Simulation summary

Within transition-state theory on HSE06-D3(BJ)//r²SCAN+rVV10, the reaction OH* + nPrCOOH → C4H7O2* + H2O (nPrCOOH = butanoic acid) on OH-terminated amorphous SiO2 (4.1 OH nm⁻²) (1.45 nm² cell, gas at 10 Pa) (remark: r2SCAN+rVV10 missed its lab check on sticking probabilities; one patch of a glass that a learned potential made; the slab has a lower form) is found to have an Arrhenius activation energy of the surface reaction starting from the adsorbed state at 250 °C of 1.06 eV, a log10 k_fwd (k_fwd in s⁻¹, adsorbed reactant) at 250 °C of 2.4, a decadic logarithm of the reverse reaction rate constant, k in s⁻¹, at 250 °C of 7.3 and a log10 of the reactive uptake coefficient at 250 °C of -4.1.
The reaction [C5H9O2]* + Ru(EtCp)2 → EtCp* + [C5H9O2]Ru(EtCp) (Ru(EtCp)2 = bis(ethylcyclopentadienyl)ruthenium) at a full inhibitor layer of pivalic acid (bound by tBuCOOH + NH2* → C5H9O2* + NH3; 3.4 per nm²) on amorphous Si3N4, surface groups: 4.3 NH2/nm² + 4.3 NH/nm² (1.16 nm² cell, gas at 10 Pa) was studied in transition-state theory on ωB97M-V//r²SCAN+rVV10 (remark: not checked against measurements; from a constrained structure, not a true saddle; its edge-sharing tetrahedra may be unusually reactive; one patch of a glass that a learned potential made; other bonds change too; the slab has a lower form; with estimated vibrations), where its Arrhenius activation energy of the surface reaction starting from the adsorbed state at 250 °C equals 9.37 eV, its log10 k_fwd (k_fwd in s⁻¹, adsorbed reactant) at 250 °C equals -77.3 and its log10 of the reactive uptake coefficient at 250 °C equals -89.6.
Within transition-state theory on optB88-vdW//r²SCAN+rVV10, the reaction Mo(PhEt)2 → C16H19Mo* + H* (by C-H scission; Mo(PhEt)2 = bis(ethylbenzene)molybdenum) on clean (110) facet of W (1.13 nm² cell, gas at 10 Pa) (remark: r2SCAN+rVV10 missed its lab check on sticking probabilities; a lower, reacted state exists; crowded by its periodic images; the adsorbed molecule has a nearly broken bond) is found to have an Arrhenius activation energy of the surface reaction starting from the adsorbed state at 250 °C of 0.74 eV and a log10 k_fwd (k_fwd in s⁻¹, adsorbed reactant) at 250 °C of 4.0.
Within transition-state theory on optB88-vdW//r²SCAN+rVV10, the reaction Mo(CO)6 → Mo(CO)5* + CO at a full inhibitor layer of bis(dimethylamino)dimethylsilane (bound by SiMe2(NMe2)2 + H* → SiC4H12N* + C2H7N; 1.8 per nm²), less one molecule per cell, on OH-terminated amorphous Al2O3 (7.2 OH nm⁻²) (1.11 nm² cell, gas at 10 Pa) (remark: not checked against measurements; an unconfirmed saddle; one patch of a glass that a learned potential made; the slab has a lower form; with estimated vibrations) is found to have an Arrhenius activation energy of the surface reaction starting from the adsorbed state at 250 °C of 1.08 eV, a log10 k_fwd (k_fwd in s⁻¹, adsorbed reactant) at 250 °C of 1.7, a decadic logarithm of the reverse reaction rate constant, k in s⁻¹, at 250 °C of 6.3 and a log10 of the reactive uptake coefficient at 250 °C of -6.9.